Calculated properties

At the PBEsol level, Ni2Pd (P-3m1, trigonal) shows an average electron speed at the Fermi level of 2.545 10⁵ m/s, a spin polarization around the Fermi energy of -77.45 %, a G_Hill of 88.30 GPa, a polycrystalline Young's modulus (Hill) of 232.6 GPa, a C11 of 346.2 GPa and a C12 of 155.6 GPa.